Simulation summary

1. CaZn5 in P6/mmm, no. 191: RPBE (remark: relaxed again to a volume 10% larger than its try's) RPBE adsorption energy difference ΔE_Cl − ΔE_OH -0.69 eV
2. LaZn5 in P6/mmm: RPBE RPBE adsorption energy difference ΔE_Cl − ΔE_OH -0.675 eV